First-principles data

[PET-OMAD-S (machine-learned potential)] ordered Ge0.75Si0.25O2 (C2/m), -1.6% uniaxial deformation along [100]: volume = 8.9 Å³ per atom
[vdW-DF-cx] HfSi5Ge6 (Cm): energy of formation = 0.12 eV per atom